Mn4RhCo3(100) surface in I4/mmm, tetragonal, 8.1 Å film / HSE / net magnetic moment μ: 2.7 μB per atom
Ca4PdIn(001) surface in C2/c, monoclinic, 11.2 Å film / rev-vdW-DF2 / DOS within ~0.2 eV of E_F: 0.636 states/eV per atom
BaMg7Al5 in Cm, monoclinic, neutral Al vacancy (V(Al)) (next to 3 Al and 7 Mg), 26-atom cell / GGA-PBEsol / DOS within ~0.4 eV of E_F: 0.407 states/eV per atom
Au8Al in I4/mmm, tetragonal / GGA-PBEsol / bulk modulus B_0: 170 GPa
orthorhombic Cu2GeSe3 in Imm2, N substituting for Se (next to 2 Cu and 2 Ge), 1 in 15 / HSE / DOS within ~0.4 eV of E_F: 0.154 states/eV per atom
CoSn4(100) surface in P4/nbm, tetragonal, 6.2 Å film / r²SCAN / net magnetic moment μ: 0.2 μB per atom
L12 TiAl3 in Pm-3m, Si substituting for Al, 1 in 48 / GGA-PBEsol / energy of substitution: 0.2 eV
RhCu in I4_1/amd, tetragonal / SevenNet-l3i5 (machine-learned potential) / minimum optical phonon frequency ω_min at the Γ point (imaginary modes negative): 98.04 cm-1
Ba5Bi2O2 in C2/m, (010) surface, 11.1 Å film / PBEsol+D3 / CBM depth below vacuum: 1.1 eV
AgSn4Sb5 in I4/mmm, tetragonal, neutral Ag on the Sn site (Ag(Sn)) (site 1 of 2), 50-atom cell / rSCAN / DOS within ~0.4 eV of E_F: 0.462 states/eV per atom
V8Au(110) surface in I4/mmm, tetragonal, 12.5 Å film / vdW-DF3-opt1 / vacuum work function: 4.8 eV
TaCrGe in P-62m, hexagonal / MACE-MPA-0 (machine-learned potential) / shear modulus (VRH average): 87.48 GPa / Young's modulus (Voigt–Reuss–Hill average): 230.5 GPa / elastic tensor component C11: 320.2 GPa / elastic tensor component C12: 150.5 GPa / elastic tensor component C13: 173.4 GPa / elastic tensor component C33: 263.5 GPa
Mg4Pt5Cu(101) surface in P4/mmm, tetragonal, 11.6 Å film / N12 / vacuum work function: 3.6 eV
Mg2TiAu3(110) surface in P4/mmm, tetragonal, 8.9 Å film / r²SCAN (remark: doubtful) / spin polarization near E_F: 13.30 %
InGa3P2Sb2 in P-4m2, tetragonal, neutral P on the In site (P(In)), 32-atom cell, from the pure elements / GGA-PBEsol / formation energy: 2.1 eV
TiZr2TaSe8 in C2/m, monoclinic, Te substitutional on Se (Te(Se)) (site 1 of 4), 1 in 16 / r²SCAN (remark: doubtful: it includes the strain energy of another functional's geometry) / energy of substitution: 0.7 eV